Computed values

MACE-MPA-0 (machine-learned potential) gives TaVTi4Ga2 in #139 (remark: doubtful: it relaxed to a cell whose proportions differ from the given one's by over 8%) a bulk modulus K of 129 GPa.
MACE-MPA-0 (machine-learned potential) predicts that Rb4AuBr3 in #65 has a bulk modulus K of 13 GPa.
PET-OMat-S (machine-learned potential) gives SnGe13 in #119 a bulk modulus K of 53 GPa.
PBEsol gives lithium aluminum diselenide in #166 a bulk modulus K of 53 GPa.
HSE06 gives Sr2AlO4 in #139 a bulk modulus K of 119 GPa.
EAM (force field) predicts that Al2Co in P4/mmm has a bulk modulus K of 97 GPa.
PBEsol gives In3AlN3Sb in Cm a bulk modulus K of 103 GPa.
r2SCAN gives Cs2SiH6 in Fm-3m a bulk modulus K of 18 GPa.